Simulation summary

| formula | space group | system | functional | remark | result |
|---|---|---|---|---|---|
| zinc-blende AlP | F-43m | C on Al's site | DD-RSH-CAM | a lower state may be missing; this method missed its lab check | (0/1+) CTL above the VBM 1.83 eV; (0/1+) CTL below the CBM 0.66 eV; (1-/0) CTL above the VBM 2.28 eV; (1-/0) CTL below the CBM 0.21 eV |
| rutile O2Sn | - | Pt interstitial defect (Pt(i)) | DD-RSH-CAM | a lower state may be missing; spin-orbit coupling matters here, and is left out; less sure for a partly filled d or f shell; a charge may not be stable; the host's gap may be too wide; this method missed its lab check | (3+/4+) CTL above the VBM 2.41 eV; (3+/4+) CTL below the CBM 1.73 eV; (2+/3+) CTL above the VBM 2.54 eV; (2+/3+) CTL below the CBM 1.60 eV |
| CaF2 | Fm-3m | N interstitial defect (N(i)) | DD-RSH-CAM | a lower state may be missing; the carriers may be the host's own; a charge may not be stable; the host's gap may be too wide; this method missed its lab check | (2+/3+) CTL above the VBM 3.18 eV; (2+/3+) CTL below the CBM 10.17 eV; (1+/2+) CTL above the VBM 4.57 eV; (1+/2+) CTL below the CBM 8.77 eV |
| wurtzite AlN | - | H interstitial defect (H(i)), in its lowest form at each charge | r2SCAN meta-GGA | not checked against measurements | (1-/1+) CTL above the VBM 2.62 eV; pressure coefficient of the (+1/-1) transition level relative to the valence band maximum -5 meV/GPa; pressure dependence of the (+1/-1) level depth below E_C, d(E_C − E_T)/dP 47 meV/GPa |
| 4H-CSi | - | Pt interstitial defect (Pt(i)), net spin 0 μB at charge +2 and 1 μB at charge +1 | HSE06 hybrid DFT | - | (1+/2+) CTL above the VBM 0.69 eV; (1+/2+) CTL below the CBM 2.45 eV |
| monoclinic O2Zr | - | Pt interstitial defect (Pt(i)) | G0W0 from r2SCAN + r2SCAN relaxation energies | a lower state may be missing; spin-orbit coupling matters here, and is left out; less sure for a partly filled d or f shell; an unsure finite-size correction; the host's gap may be too narrow; not converged with the cell's size; not checked against measurements | (2+/3+) CTL above the VBM 0.48 eV |
| a vacancy of Zr in free-standing monolayer 1T-ZrSe2 | - | - | r2SCAN+rVV10 | one charge is never the lowest in HSE06 (negative U); such values missed their lab check | (1-/0) CTL above the VBM 0.85 eV; (1-/0) CTL below the CBM -0.01 eV; absolute (0/-1) transition level (vacuum level = 0) -5.14 eV; (2-/1-) CTL above the VBM 0.55 eV; (2-/1-) CTL below the CBM 0.29 eV; absolute (-1/-2) transition level (vacuum level = 0) -5.44 eV |
| ordered InAs0.25P0.75 | P-43m | C atom occupying a P lattice site (C(P)), an ordered alloy | HSE06 + a hydrogenic model with r2SCAN's band mass | not checked against measurements | (1-/0) CTL above the VBM 0.04 eV; (1-/0) CTL below the CBM 1.11 eV |